trigonal Al₃PAs₂ (P3m1), neutral missing phosphorus atom, 24-atom cell / GGA-PBE (remark: doubtful: the moment doesn't fit the electron count, so bands are partly filled on this k-mesh) / net spin moment of the cell 0.778 μB / largest spin moment on one atom 0.048 μB
tetragonal SrCa₂F₆ (I4/mmm), substitutional indium impurity at the calcium site, 25% In / GGA-PBE (remark: doubtful) / net spin moment of the cell 0.375 μB / largest spin moment on one atom 0.110 μB
trigonal ordered In₀.₅Ga₀.₅N (P3m1), neutral missing indium atom (site 1 of 3), 36-atom cell / DFT-LDA / net spin moment of the cell 2.999 μB / largest spin moment on one atom 0.260 μB
rhombohedral MgPbO₃ (R3c), substitutional copper impurity at the magnesium site, 1 in 8 / WC / net spin moment of the cell 1.074 μB / largest spin moment on one atom 0.638 μB